Calculated properties

NpH2Br8 (C2/m) / r²SCAN+rVV10 shifted to the HSE06 gap / 589 nm refractive index along an indicatrix axis inclined at 15° to a: 2.15 / refractive index at 589 nm in a direction 19° from the b axis: 2.79 / refractive index at 589 nm at 14° to the c axis: 3.35
Na3Pa2TaN6 (C2/m) / r²SCAN shifted to the HSE06 gap / refractive index n for 589 nm light polarised normal to (001): 2.28 / real part of the refractive index for E ∥ a at 589 nm: 2.90 / index of refraction along b at a wavelength of 589 nm: 2.91